Simulation summary

Formula; Space group; System; Theory; Remark; Result
H interstitial at Si3N4/polar GaN interfaces; -; within GaN at 2.3 Å from interface 1, formed by its Ga face (0001) and Si3N4, bonding changes from 1 N at charge +1 to 2 Ga at charge -1; HSE06; one site in one model; "integrated spin density in charge state +1 0.00 μ_B; length of the shortest bond formed by the H atom, with N, charge state +1 1.008 Å; IAO atomic charge of H for the defect in charge state +1 0.26 e"
tetragonal AlTiN2; I41/amd, tetragonal; interstitial B atom (B_i), lowest-energy site, B coordinated by 3 N and 1 Al, referenced to α-rhombohedral B; r2SCAN; not checked against measurements; solution energy without ZPE correction 5.82 eV
the reaction Ni(Me-amd)2* → Ni(Me-amd)* + Me-amd* on Ni/Si-terminated NiSi(111) precovered with 2.6 H per nm²; -; 1.54 nm² cell, Me-amd: N,N'-dimethylacetamidinate; rev-vdW-DF2; "this method missed its lab check on clean surfaces' barriers; the saddle has no imaginary mode on a rigid slab"; "activation energy (Ea) relative to the adsorbed reactant state 0.32 eV; transition-state energy referenced to the vapour-phase reactant -4.19 eV; transition-state energy relative to that on the clean surface, both referenced to the gas phase 0.48 eV"
the reaction RuO3(OH)* → RuO4* + H* on Ru(10-11); -; -; harmonic transition-state theory on RPBE//rev-vdW-DF2; the barrier may be far too high, as the path may not begin at the reactant's lowest pose; log10 kb (s⁻¹ per site, unit coverages) at 300 °C -1.0
bare (001) face of tetragonal-phase SrTiO3, terminated by a SrO plane; -; etch step CCl4(g) → CCl3 (on 1 Sr) + Cl (on 2 Sr), where the CCl3 is held only through its Cl, with no bond from its C to the surface (CCl4 breaking its C-Cl bond), in-plane supercell area: 1.21 nm2; RPBE//r²SCAN+rVV10; "not checked against measurements; a structure isn't fully relaxed; the path was followed in a higher electronic state"; "ΔE‡ relative to the adsorbed state 0.98 eV; TS energy relative to separated reactants 1.01 eV; Eb,rev 0.11 eV; overall barrier (largest rise from any state to a later one) 1.01 eV"
HfZrO4; Pc; Si on Hf's site next to a vacancy of O, polar orthorhombic phase, Hf and Zr in alternate (001) planes, charge +1, spin 1/2, on the O site with 2 Hf and 2 Zr at a mean 2.19 Å, about C1 symmetry, nucleus: Hf with 7 O at 2.07 to 2.26 Å, 3.77 Å from the atom with the most spin; r²SCAN on HSE06 geometries; this charge is never the stable one; Voronoi atomic spin population ρ 0.005 electrons
gallium substituting for hafnium near the interface of amorphous HfO2 on amorphous InGa3Zn2O8; -; z = 5.8 Å into a-HfO2 (z = 0 at interface 2), bonding neighbors: 7 O; r2SCAN; "one site in one model; a metastable level in HSE06; the glass itself may hold the carrier; involves a charge at which the stack's own anions bond to each other; the same calculation in HSE06 missed its lab check"; ε(+1/0) − E_VBM, a-InGa3Zn2O8 0.74 eV
wurtzite GaN; P63mc; As on N's site next to Fe on Ga's site, charge +2, spin 5/2, about Cs symmetry, nucleus: Fe with 3 N at 1.91 Å and 1 As at 2.32 Å, part of the defect and with the most spin; DD-PBE0 on HSE06 geometries; "a state with opposed spins is lower; not HSE06's ground state"; Voronoi atomic spin population ρ 3.549 electrons